When neutral Zn_Te in Hg2Zn3Se4Te [R3m] (40-atom cell, from the pure elements) is calculated with DFT-LDA (remark: doubtful: it includes the strain energy of another functional's geometry), the formation energy E_f is 4.5 eV. We ran HSE06 hybrid DFT on neutral Ge_Sn in SnGe6 [P-1] (28-atom cell, Ge-rich) (remark: doubtful: it includes the strain energy of another functional's geometry) and found that its formation energy E_f is 0.1 eV. When neutral Vac_V in Zr2V3Pt [P6_3/mmc] (36-atom cell, from the pure elements) is calculated with HSE06 hybrid DFT (remark: doubtful: it includes the strain energy of another functional's geometry), the formation energy E_f is 2.6 eV. We ran HSE06 hybrid DFT on neutral V_Pt in RhPtCu2 [P4/mmm] (32-atom cell, from the pure elements) (remark: doubtful: it includes the strain energy of another functional's geometry) and found that its formation energy E_f is 1.5 eV. When neutral V_Se in YSeF [Pnma] (24-atom cell, from the pure elements) is calculated with MACE-MPA-0+D3(BJ) (machine-learned potential), the formation energy E_f is 4.4 eV. We ran HSE06 hybrid DFT on neutral Mg_i in SrMg2WN4 [Pmn2_1] (32-atom cell, from the pure elements) (remark: doubtful: it includes the strain energy of another functional's geometry) and found that its formation energy E_f is 4.7 eV. We ran r2SCAN meta-GGA on a neutral Ti vacancy in epsilon-Ti2N [P42/mnm] (24-atom cell, Ti-rich) and found that its formation energy E_f is 3.8 eV. When a neutral Li interstitial in Sn4Ge3 [P1] (28-atom cell, Ge-rich) is calculated with DFT-LDA (remark: doubtful: it includes the strain energy of another functional's geometry), the formation energy E_f is -0.5 eV.